Crystal; Space group; System; Theory; Remark; Result
ordered Al0.25Ga0.75N; P3m1, no. 156; -2.25% [11-20] uniaxial strain; GFN1-xTB (tight binding); without LO-TO splitting; highest zone-center phonon frequency 525 cm⁻¹
CdAl2CGe; P3m1; on the lattice of ZnAl2CGe; TPSS; -; density of states within about 0.2 eV of the Fermi level 0.468 states/eV per atom
SiGe; R-3m; +2% uniaxial strain along [11-20]; PET-OMat-S (machine-learned potential); -; lowest optical phonon at the zone centre (negative if imaginary) 76.33 cm⁻¹
HfNbSi2C4; P3m1; -0.75% uniaxial strain along [0001]; optB88-vdW; -; volume 13.0 Å³ per atom
2H-CuInO2; -; -; r²SCAN+D4; -; computed band gap 0.70 eV
Mo1 Na1 O15 V5; Cm, no. 8; -; PBE+U; -; "lattice constant a 16.00 Å; lattice constant b 3.737 Å; lattice constant c 10.29 Å; β of the conventional cell 109.7 °"
P1 Sb1 Sc1 Ta1; P-6m2, no. 187; ordered P-6m2 structure with 5% unlike-atom pairs; GGA-PBEsol; -; volume 19.6 Å³ per atom
SiPb; P63mc; -; GGA-PBE; -; volume 31.0 Å³ per atom
ordered TlCl0.5I0.5; Amm2, no. 38; -; DFT-LDA; -; formation energy -0.94 eV per atom
Ag1 Bi1 Cl1 N1; R3m, no. 160; at p = 2 GPa; rev-vdW-DF2; -; change in volume -2.740 %
C3 Ge2 Pb1; P3m1, no. 156; -; GGA-PBEsol; -; volume 14.3 Å³ per atom
ordered Zn0.5Cd0.25Hg0.25S; P-42m, no. 111; -; PET-OMat-S (machine-learned potential); -; lowest optical phonon at the zone centre (negative if imaginary) 42.09 cm⁻¹
Br1 Cl1 Pt1; Cc, no. 9; +1.5% isotropic strain within the (010) plane; rev-vdW-DF2; -; "energy relative to the unstrained cell 1.682 meV/atom; mean in-plane stress, positive in tension 0.808 GPa"
Au1 In1 O1; P4/mmm, no. 123; -; GGA-PBEsol; -; density 10.61 g/cm³
Na2 S6 Te1 V3; P-62m, no. 189; +3.38% shear, axes [0001] and [1-100]; rev-vdW-DF2; -; computed band gap 0.00 eV
Ca2Mg4SbBi3; Cm; -; DFT-LDA; doubtful; mean electron effective mass 0.27 electron masses